{"formula": "manganese tin titanium oxide (MnSnTi2O6)", "sg": "R3", "xc": "DFT-LDA", "remark": "doubtful", "electron band mass [m_e]": 2.26}